{"formula": "Tm2Co3Si5", "sg": "C2/c", "xc": "r2SCAN", "number of 5d electrons per thulium atom in filled states": 2.5, "barycentre of the filled part of the Tm 5d band referenced to the Fermi energy [eV]": -3.37, "number of 3d electrons per cobalt atom in filled states": 8.0, "barycentre of the filled part of the Co 3d band referenced to the Fermi energy [eV]": -2.14, "number of 3p electrons per silicon atom in filled states": 2.8, "barycentre of the filled part of the Si 3p band referenced to the Fermi energy [eV]": -4.17}
{"formula": "GeAsP", "sg": "P1", "xc": "r²SCAN+rVV10 shifted to the HSE06 gap", "principal index of refraction at λ = 589 nm with vibration direction 25° from c": 4.00, "real part of the refractive index at 589 nm with the electric field 28° off the a axis": 4.07, "n(589 nm) at 45° from the b axis": 4.57}
{"formula": "YFe11Si", "sg": "C2/m", "xc": "r2SCAN", "elastic modulus c44 [GPa]": 77.3, "elastic modulus c55 [GPa]": 78.3, "elastic modulus c66 [GPa]": 75.7, "elastic modulus c15 [GPa]": 5.6, "elastic modulus c25 [GPa]": 4.7, "elastic modulus c35 [GPa]": -4.7}
{"formula": "KBaCrS4", "sg": "P21/m", "xc": "r²SCAN+rVV10", "magnitude of the Ba quadrupole coupling constant [MHz]": 28.2, "frequency of the uppermost Ba NQR line [MHz]": 14.7, "principal component of the electric field gradient at the chromium site [×10²¹ V/m²]": 3.72, "asymmetry parameter of the electric field gradient at Cr": 0.03, "magnitude of the Cr quadrupole coupling constant [MHz]": 13.5, "frequency of the uppermost Cr NQR line [MHz]": 6.74}
{"formula": "Na2Ag2ThSe4", "sg": "C2/m", "xc": "r²SCAN+rVV10", "number of 4d electrons per silver atom in filled states": 9.8, "normalized first moment of the occupied Ag 4d projected density of states about the VBM [eV]": -3.93, "number of 6d electrons per thorium atom in filled states": 2.4, "number of 5f electrons per thorium atom in filled states": 0.6, "normalized first moment of the occupied Th 5f projected density of states about the VBM [eV]": -1.44, "number of 4p electrons per selenium atom in filled states": 4.8}
{"formula": "C7H10CuO10", "sg": "P-1", "xc": "r²SCAN+rVV10", "net magnetization [μB per atom]": 0.0}
{"formula": "NbPd6Ag5", "sg": "Cmmm", "xc": "r2SCAN", "formation energy per atom [eV/atom]": -0.2}
{"formula": "Bi3HfNbO9", "sg": "P2_1", "xc": "r2SCAN", "a-axis hole mass m_h,a [mₑ]": 1.7, "hole effective mass along [010] [mₑ]": 4.2}
{"formula": "MgPtO3", "sg": "R3c", "xc": "r²SCAN shifted to the HSE06 gap", "E_onset (direct absorption, α = 1/μm) [eV]": 2.92, "calculated optical absorption onset relative to E_g [eV]": 0.10, "E_onset (direct absorption, α = 10/μm) [eV]": 3.22, "direct-transition absorption coefficient α(589 nm) [per μm]": 0.00, "limiting efficiency of a 0.5-micrometre-thick solar cell based on the direct absorption spectrum [%]": 5.5}
{"formula": "ordered CoPtGe0.5Si0.5", "sg": "P4mm", "xc": "r2SCAN", "NN Co–Si separation [angstrom]": 2.28, "NN Pt–Si separation [angstrom]": 2.35, "NN Co–Ge separation [angstrom]": 2.38, "NN Pt–Ge separation [angstrom]": 2.47}
{"formula": "Y4Mg3Ru2", "sg": "P2/m", "xc": "r2SCAN", "dip position in the reflection spectrum [nm]": 400, "dip reflectance [%]": 48}
{"formula": "La2PdSi3", "sg": "P6/mmm", "xc": "r2SCAN", "nearest-neighbour Si–Si distance [angstrom]": 2.38, "NN Pd–Si separation [angstrom]": 2.42, "NN La–Si separation [angstrom]": 3.25, "NN La–Pd separation [angstrom]": 3.26}
{"formula": "CaLaAg2", "sg": "Fm-3m", "xc": "r2SCAN", "NN Ca–Ag separation [angstrom]": 3.25, "NN La–Ag separation [angstrom]": 3.25}
{"formula": "Y8AuGe5", "sg": "I-4", "xc": "r2SCAN", "avg. Bader charge (Y) [e]": 1.61, "avg. Bader charge (Au) [e]": -2.08, "avg. Bader charge (Ge) [e]": -2.16}
{"formula": "Li7Mg", "sg": "Fm-3m", "xc": "r2SCAN", "formation energy per atom [eV/atom]": 0.0}
{"formula": "Ni3TiSb2(PO4)6", "sg": "R3", "xc": "r²SCAN+U shifted to the HSE06 gap", "n_o(589 nm)": 1.88, "n_c(589 nm)": 1.98}
{"formula": "FeCo3Zn2", "sg": "Cmmm", "xc": "r2SCAN", "⟨V_Bader⟩(Fe) [Å^3]": 10.8, "⟨V_Bader⟩(Co) [Å^3]": 12.0, "⟨V_Bader⟩(Zn) [Å^3]": 11.6}
{"formula": "Ba3V2S7", "sg": "P6_3", "xc": "HSE06", "calculated min. direct gap [eV]": 1.73}
{"formula": "Y5Bi4Se", "sg": "I4/m", "xc": "r²SCAN+rVV10", "L*": 69, "CIE 1976 a* coordinate": -2, "b*": 1, "CIELAB chroma": 2}
{"formula": "Ba5Bi5Sb2", "sg": "C2/m", "xc": "r²SCAN+rVV10", "number of 5p electrons per barium atom in filled states": 6.0, "barycentre of the filled part of the Ba 5p band referenced to the Fermi energy [eV]": -14.13, "number of 6s electrons per bismuth atom in filled states": 1.9, "barycentre of the filled part of the Bi 6s band referenced to the Fermi energy [eV]": -10.64, "number of 6p electrons per bismuth atom in filled states": 4.0, "barycentre of the filled part of the Bi 6p band referenced to the Fermi energy [eV]": -2.07}
{"formula": "Pt8In2Sb", "sg": "P4/mmm", "xc": "r2SCAN", "elastic shear modulus [GPa]": 65.5, "elastic modulus (E) [GPa]": 177, "Poisson's ratio ν": 0.35, "density ρ [g cm⁻³]": 17, "bulk modulus −V(∂P/∂V) [GPa]": 203, "universal anisotropy factor A_U": 0.52}
{"formula": "K3CeSm3S8", "sg": "R-3m", "xc": "r²SCAN+rVV10", "formation energy per atom [eV/atom]": -2.1}
{"formula": "KV2O4(SeO3)", "sg": "Pnma", "xc": "r²SCAN+U", "principal component of the electric field gradient at the potassium site [×10²¹ V/m²]": -1.67, "asymmetry parameter of the electric field gradient at K": 0.65, "magnitude of the K quadrupole coupling constant [MHz]": 2.44, "frequency of the uppermost K NQR line [MHz]": 1.30, "principal component of the electric field gradient at the selenium site [×10²¹ V/m²]": -35.0, "asymmetry parameter of the electric field gradient at Se": 0.31}
{"formula": "Sr2Mg2Au", "sg": "C2/c", "xc": "r2SCAN", "elastic modulus c44 [GPa]": 16.8, "elastic modulus c55 [GPa]": 16.7, "elastic modulus c66 [GPa]": 4.5, "elastic modulus c15 [GPa]": -9.6, "elastic modulus c25 [GPa]": 2.6, "elastic modulus c35 [GPa]": -0.6}
{"formula": "MnCo2", "sg": "P-3m1", "xc": "r2SCAN", "average interband ε₂ between 800 and 2500 nm": 26}
{"formula": "CaYbAsBr", "sg": "R3m", "xc": "r²SCAN+rVV10", "⟨V_Bader⟩(Ca) [Å^3]": 14.5, "⟨V_Bader⟩(Yb) [Å^3]": 17.8, "⟨V_Bader⟩(As) [Å^3]": 38.1, "⟨V_Bader⟩(Br) [Å^3]": 36.8}
{"formula": "TlNdP2S7", "sg": "P2_1/c", "xc": "r²SCAN+rVV10", "remark": "4f levels left out", "E_above_hull [meV/atom]": 0.0, "density ρ [g cm⁻³]": 3.96, "heat of formation with spin-orbit effects included [eV/atom]": -0.886}
{"formula": "manganoblödite (Na2Mn(SO4)2·4H2O)", "xc": "HSE06", "largest sphere-integrated Mn moment magnitude [μB]": 4.30}
{"formula": "Cu(O2)F", "sg": "C222_1", "xc": "r²SCAN+rVV10", "elastic modulus c44 [GPa]": 68.6, "elastic modulus c55 [GPa]": 49.4, "elastic modulus c66 [GPa]": 12.1}
{"formula": "4H-cadmium(II) bromide", "xc": "r²SCAN+rVV10", "effective mass of electrons [mₑ]": 0.29}
{"formula": "LiMnBr4", "sg": "P2/m", "xc": "r²SCAN+U+rVV10", "magnetic moment at the Mn site [μB]": 4.04}
{"formula": "TlH8Te2", "sg": "C2/m", "xc": "r²SCAN+rVV10", "Fermi-level density of states g(E_F) in the presence of SOC [per eV per atom]": 0.18}